Simulation summary

The γ-line for a rigid shift of 1/3[21̄1̄0] on the (0001) plane of Y (space group P6₃/mmc) was studied in LDA on r2SCAN geometries (remark: not checked against measurements), where its unstable stacking fault energy (also relaxed sideways) equals 150 mJ/m².

Within binary-encounter-Bethe (BEB) theory on Hartree-Fock orbitals with an ωB97M-V threshold, gaseous SiBr3 (name: tribromosilyl radical) (remark: not checked against measurements) is found to have an electron-impact ionization rate coefficient (Maxwellian electrons, kT = 2 eV) of 4.5e-16 m³/s, an electron-impact ionization rate coefficient (Maxwellian electrons, kT = 3 eV) of 3.6e-15 m³/s, an electron-impact ionization rate coefficient (Maxwellian electrons, kT = 5 eV) of 2.3e-14 m³/s and an electron-impact ionization rate coefficient (Maxwellian electrons, kT = 10 eV) of 1.1e-13 m³/s.

Within rev-vdW-DF2, the reaction of the adsorbed tetramethylethylenediamine complex Ni(tmeda)Cl₂ with adsorbed AlH₃ to yield the adsorbates Ni(tmeda)Cl and AlH₃Cl on NiAl(110) terminated by aluminum and nickel (tmeda: tetramethylethylenediamine) (remark: this method puts whole depositions too far uphill) is found to have a reaction energy (each species adsorbed separately) of -1.54 eV.

Within rev-vdW-DF2//r2SCAN+rVV10, the reaction O-H* + Hf(NMe2)4 → O-Hf(NMe2)3* + HNMe2 (Hf(NMe2)4 = tetrakis(dimethylamido)hafnium) at a full inhibitor layer of trimethoxy(propyl)silane (bound by Si(nPr)(OMe)3 + H* → SiC5H13O2* + CH4O; 2.8 per nm²), less one molecule per cell, on OH-terminated amorphous SiO₂ (4.1 OH nm⁻²) (1.45 nm² supercell) (remark: not checked against measurements; one patch of a glass that a learned potential made; the slab has a lower form) is found to have a transition-state energy (relative to the separated reactants) of -0.68 eV, an activation barrier (from the adsorbed state) of 0.07 eV, a reaction energy (from the separated reactants to the adsorbed products) of -1.49 eV and a reaction energy (from the separated reactants to the separated products) of -0.91 eV.

the gas-phase dissociative electron attachment e⁻ + Si(O)Me → SiMe + O⁻ was studied in B2GP-PLYP-D3(BJ)//ωB97X-D3(BJ) (remark: not checked against measurements), where its thermochemical threshold energy at 0 K equals 4.75 eV.

Within LAK on r2SCAN geometries, an O atom (bonded to 2 In, 1 Ga and 1 Zn; 2.61 Å from the defect) at an O vacancy (charge +2; the missing O was bonded to 3 In and 1 Ga; nearest metals In at 2.2 Å, In at 2.3 Å, Ga at 2.3 Å, In at 2.7 Å and In at 3.4 Å) in amorphous InGaZnO4 (cooled at 270 K/ps) (remark: such values missed their lab check; a learned potential made the glass; the structure isn't a minimum in HSE06) is found to have a quadrupole coupling C_Q of ¹⁷O of -1.07 MHz.

Within optB88-vdW//rev-vdW-DF2, a layer of adsorbed I atoms on Ni/Si-terminated NiSi(010) (lattice parameters b < a < c) (surface cell area 1.16 nm²) (remark: not checked against measurements) is found to have a mean formation energy per adsorbate (6.1 per nm², against I2(g)) of -1.51 eV, a mean formation energy per adsorbate (6.9 per nm², against I2(g)) of -1.39 eV and a mean formation energy per adsorbate (7.8 per nm², against I2(g)) of -1.29 eV.

the first transition state in the aqueous oxidation of the Si-Si bond of SiH2F-SiH3 (a cluster model of silicon) by H2O2 (3 further explicit waters, etchant at 1 mol/L, multistep oxidation; at this point: Si-O forms and 2 H transfers) was studied in ωB97M-V/SMD//B3LYP-D4, where its Si-Si Wiberg bond order (bond to the leaving group) equals 0.95, its intrinsic atomic orbital charge on the central Si equals 0.92 e, its intrinsic atomic orbital charge on the leaving Si equals 0.31 e and its Si-O Wiberg bond order (forming bond) equals 0.41.

A free-standing 1.75 nm thick (11-20) film of WC (space group P-6m2) (12 atomic layers, 300 K, current along [1-100]) was studied in r2SCAN (remark: not checked against measurements; magnetic here, unlike the bulk, perhaps spuriously; functionals differ widely on its moments), where its ballistic conductance per width (Fermi level shifted by -0.2 eV) equals 6.75 G₀/nm, its ballistic conductance per width (Fermi level shifted by -0.1 eV) equals 6.46 G₀/nm, its ballistic conductance per width (Fermi level shifted by +0.1 eV) equals 6.05 G₀/nm and its ballistic conductance per width (Fermi level shifted by +0.2 eV) equals 5.79 G₀/nm.

An unsupported Ø 0.95 nm nanowire with [001] axial orientation, made of TiAl (space group P4/mmm) (indices of the four-atom cell, 18 atoms per repeat, as Al9Ti9, 300 K, current along the wire) was studied in PBEsol on rescaled r2SCAN geometries (remark: not checked against measurements), where its ballistic conductance (Fermi level shifted by -0.2 eV) equals 4.01 G₀, its ballistic conductance (Fermi level shifted by -0.1 eV) equals 3.79 G₀, its ballistic conductance (Fermi level shifted by +0.1 eV) equals 4.14 G₀ and its ballistic conductance (Fermi level shifted by +0.2 eV) equals 3.27 G₀.

A full inhibitor layer of chlorotrimethylsilane (bound by SiMe3Cl + H* → SiC3H9* + HCl) on OH-terminated amorphous Al₂O₃ (7.2 OH nm⁻²) (1.11 nm² slab cell, inhibitor loading 2.7 molecules/nm²) was studied in r2SCAN+rVV10 (remark: one patch of a glass that a learned potential made; the slab has a lower form), where its mean length of the Si-O bonds to the surface equals 1.64 Å, its mean Bader charge of a molecule's largest adsorbed fragment equals 0.84 e and its change in the cell's dipole moment from the uninhibited surface (positive if its positive end points outward) equals 0.04 e Å.

gaseous GeS⁻ (doublet, anion of: germanium monosulfide) was studied in ωB97X-D3(BJ), where its zero-point energy equals 0.031 eV and its harmonic wavenumber equals 508 cm-1.